vdW-DF2 run on Ir1 Ni6 Pd5 (#25) finished: density of states within about 0.4 eV of the Fermi level = 1.682 states/eV per atom, spin polarisation near the Fermi level = -37.52 %, largest spin moment on one atom = 0.738 μB
HSE06 run on Al2 Co6 Fe3 In1 (#71), [100] axis strained uniaxially by -0.75% finished: density of states within about 0.4 eV of the Fermi level = 0.321 states/eV per atom, spin polarisation near the Fermi level = -23.78 %, largest spin moment on one atom = 3.210 μB
r2SCAN run on HfZrTiNi4As3P (Pm), +1% biaxial strain in the (001) plane (remark: doubtful: the average over energy may be far from the value at the Fermi level itself, and can even change the other way) finished: density of states within about 0.4 eV of the Fermi level = 0.374 states/eV per atom
r²SCAN-L run on Ag2 Al1 Zn5 (#55), biaxially strained by +3% in the (010) plane finished: density of states within about 0.4 eV of the Fermi level = 0.295 states/eV per atom
r²SCAN+D3(BJ) run on Mo2Se3Te (Pm) finished: density of states within about 0.4 eV of the Fermi level = 0.254 states/eV per atom
LAK run on vanadium disilicide (#62) finished: density of states within about 0.4 eV of the Fermi level = 0.556 states/eV per atom
r²SCAN+SOC run on C1 Hf2 Mn2 Si2 (#139), spins antiparallel between neighbouring (001) planes finished: density of states within about 0.4 eV of the Fermi level = 0.490 states/eV per atom, largest spin moment on one atom = 1.170 μB, largest orbital moment on one atom, in size = 0.015 μB
r2SCAN run on V4Co4Zn3Cu (I4mm), on the lattice of V4Ru4Zn3Cu (remark: doubtful) finished: density of states within about 0.4 eV of the Fermi level = 0.686 states/eV per atom, spin polarisation near the Fermi level = -6.88 %, largest spin moment on one atom = 1.335 μB
vdW-DF-cx run on HfZrSe2Te2 (P-3m1), +0.5% biaxial strain in the (0001) plane finished: density of states within about 0.4 eV of the Fermi level = 0.231 states/eV per atom
PBEsol run on NiPdPb2O8 (Imm2) (remark: doubtful: the average over energy may be far from the value at the Fermi level itself, and can even change the other way) finished: density of states within about 0.4 eV of the Fermi level = 0.550 states/eV per atom
LDA run on Pd2AuTl (P42/mmc), at 6 GPa finished: density of states within about 0.4 eV of the Fermi level = 0.363 states/eV per atom
PBEsol run on CsCrS2 (Immm), spins alternating (100) planes finished: density of states within about 0.4 eV of the Fermi level = 0.734 states/eV per atom, largest spin moment on one atom = 1.080 μB, energy relative to the ferromagnetic start = -20.36 meV per Cr atom